Calculated properties

Compound; Space group; Functional; Result
SrHf₂N₃; No. 71; DFT (r2SCAN); "width of the clear window above the lowest plasmon 0.77 eV; width of the hyperbolic range of photon energy 0.00 eV; chroma C* 37; lightness L* 34; redness a* 27; yellowness b* -26"
Li2Cu4GeSi; P4/mmm; DFT (r2SCAN); "width of the clear window above the lowest plasmon 0.00 eV; width of the hyperbolic range of photon energy 0.00 eV; chroma C* 44; lightness L* 57; redness a* 39; yellowness b* -20"
K₈TaMo₇O₂₄; No. 221; DFT (r2SCAN); "width of the clear window above the lowest plasmon 1.23 eV; width of the hyperbolic range of photon energy 0.00 eV; chroma C* 65; lightness L* 35; redness a* 64; yellowness b* -5"
Ca₂Th₄P₅; No. 166; DFT (r2SCAN); "width of the clear window above the lowest plasmon 0.00 eV; width of the hyperbolic range of photon energy 0.00 eV; chroma C* 6; lightness L* 55; redness a* -1; yellowness b* -6"
Li₂AuSn; No. 216; DFT (r2SCAN); "width of the clear window above the lowest plasmon 0.18 eV; width of the hyperbolic range of photon energy 0.00 eV; chroma C* 51; lightness L* 67; redness a* 49; yellowness b* 14"
ScZrN₂; No. 194; r2SCAN+rVV10; "width of the clear window above the lowest plasmon 0.05 eV; width of the hyperbolic range of photon energy 0.13 eV; chroma C* 16; lightness L* 61; redness a* 2; yellowness b* -16"
SrCuAsF; No. 129; r2SCAN+rVV10; "width of the clear window above the lowest plasmon 0.51 eV; width of the hyperbolic range of photon energy 1.37 eV; chroma C* 15; lightness L* 49; redness a* -13; yellowness b* -7"
D03 Cu₃Al; -; DFT (r2SCAN); "width of the clear window above the lowest plasmon 0.01 eV; width of the hyperbolic range of photon energy 0.00 eV; chroma C* 48; lightness L* 91; redness a* 5; yellowness b* 48"
Ta₃WS₈; No. 44; DFT (r2SCAN); "width of the clear window above the lowest plasmon 0.69 eV; width of the hyperbolic range of photon energy 0.30 eV; chroma C* 7; lightness L* 59; redness a* -2; yellowness b* -7"
Li₁₅Mg₉Pd₁₁AgSn₁₂; No. 156; r2SCAN+rVV10; "width of the clear window above the lowest plasmon 0.00 eV; chroma C* 42; lightness L* 54; redness a* 37; yellowness b* -20; least plasma energy over polarisations 4.58 eV"
LiZr₄N₅; No. 87; DFT (r2SCAN); "width of the clear window above the lowest plasmon 0.08 eV; width of the hyperbolic range of photon energy 0.01 eV; chroma C* 37; lightness L* 54; redness a* 36; yellowness b* 7"
HfTi5N6; C2/m; DFT (r2SCAN); "width of the clear window above the lowest plasmon 0.00 eV; width of the hyperbolic range of photon energy 0.00 eV; chroma C* 50; lightness L* 89; redness a* -7; yellowness b* 50"
MnNb₃S₆; No. 182; DFT (r2SCAN); "width of the clear window above the lowest plasmon 0.75 eV; width of the hyperbolic range of photon energy 0.14 eV; chroma C* 1; lightness L* 68; redness a* 0.00; yellowness b* -1"
Ca₃YO₄; No. 166; DFT (r2SCAN); "width of the clear window above the lowest plasmon 3.15 eV; width of the hyperbolic range of photon energy 0.96 eV; chroma C* 75; lightness L* 60; redness a* 48; yellowness b* 57"
La2Y2O5; R-3m; DFT (r2SCAN); "width of the clear window above the lowest plasmon 0.52 eV; width of the hyperbolic range of photon energy 0.75 eV; chroma C* 56; lightness L* 70; redness a* 2; yellowness b* 56"
Li3MgHf12N16; Immm; DFT (r2SCAN); "width of the clear window above the lowest plasmon 0.46 eV; width of the hyperbolic range of photon energy 0.36 eV; chroma C* 43; lightness L* 51; redness a* 43; yellowness b* 1"
Sr₂₁Nd₆O₂₆; No. 139; DFT (r2SCAN); "width of the clear window above the lowest plasmon 2.95 eV; width of the hyperbolic range of photon energy 0.00 eV; chroma C* 29; lightness L* 35; redness a* 13; yellowness b* 26"
MgSc₃Ti₉N₁₄; No. 146; DFT (r2SCAN); "width of the clear window above the lowest plasmon 0.00 eV; width of the hyperbolic range of photon energy 0.00 eV; chroma C* 7; lightness L* 58; redness a* -6; yellowness b* -2"
AgCuZnAlSe₄; No. 82; r2SCAN+rVV10; "width of the clear window above the lowest plasmon 0.00 eV; width of the hyperbolic range of photon energy 0.29 eV; chroma C* 8; lightness L* 45; redness a* -3; yellowness b* -8"
Li2Zr3N4; P-3m1; DFT (r2SCAN); "width of the clear window above the lowest plasmon 0.13 eV; width of the hyperbolic range of photon energy 0.30 eV; chroma C* 14; lightness L* 65; redness a* -11; yellowness b* 10"
ZrNb₃O₈; No. 115; DFT (r2SCAN); "width of the clear window above the lowest plasmon 1.94 eV; width of the hyperbolic range of photon energy 0.99 eV; chroma C* 44; lightness L* 62; redness a* 15; yellowness b* 41"
Na₃Sc₄NbO₆N₂; No. 166; r2SCAN+rVV10; "width of the clear window above the lowest plasmon 0.58 eV; width of the hyperbolic range of photon energy 1.15 eV; chroma C* 16; lightness L* 50; redness a* -14; yellowness b* -7"
In₄Ge₄O₁₃F; No. 216; r2SCAN+rVV10; "width of the clear window above the lowest plasmon 3.05 eV; width of the hyperbolic range of photon energy 0.00 eV; chroma C* 12; lightness L* 32; redness a* -2; yellowness b* -12"
CuAl2S4; Fd-3m; DFT (r2SCAN); "width of the clear window above the lowest plasmon 3.00 eV; width of the hyperbolic range of photon energy 0.00 eV; chroma C* 16; lightness L* 33; redness a* 0.00; yellowness b* -16"
K₂TlW₂Mo₂O₁₂; No. 115; DFT (r2SCAN); "width of the clear window above the lowest plasmon 0.00 eV; width of the hyperbolic range of photon energy 0.00 eV; chroma C* 23; lightness L* 38; redness a* 23; yellowness b* -1"
CaLaO₂; No. 166; DFT (r2SCAN); "width of the clear window above the lowest plasmon 0.30 eV; width of the hyperbolic range of photon energy 0.85 eV; chroma C* 67; lightness L* 71; redness a* 5; yellowness b* 67"
ZnSc₈Ti₉N₁₈; No. 162; DFT (r2SCAN); "width of the clear window above the lowest plasmon 0.00 eV; width of the hyperbolic range of photon energy 0.00 eV; chroma C* 14; lightness L* 49; redness a* 0.00; yellowness b* -14"
GaB₄N₄; No. 187; r2SCAN+rVV10; "width of the clear window above the lowest plasmon 2.03 eV; width of the hyperbolic range of photon energy 2.66 eV; chroma C* 13; lightness L* 82; redness a* -3; yellowness b* 13"
CsCu₃Se₃; No. 223; DFT (r2SCAN); "width of the clear window above the lowest plasmon 0.00 eV; width of the hyperbolic range of photon energy 0.00 eV; chroma C* 22; lightness L* 33; redness a* 17; yellowness b* -14"
Cu₃InS₄; No. 121; r2SCAN+rVV10; "width of the clear window above the lowest plasmon 0.54 eV; width of the hyperbolic range of photon energy 0.00 eV; chroma C* 20; lightness L* 31; redness a* 1; yellowness b* -20"
NaCl-type ScO; -; DFT (r2SCAN); "width of the clear window above the lowest plasmon 2.75 eV; width of the hyperbolic range of photon energy 0.00 eV; chroma C* 4; lightness L* 96; redness a* 0.00; yellowness b* 4"
lithiated spinel LiTiO₂; -; DFT (r2SCAN); "width of the clear window above the lowest plasmon 2.21 eV; chroma C* 66; lightness L* 47; redness a* 54; yellowness b* 37; least plasma energy over polarisations 1.19 eV"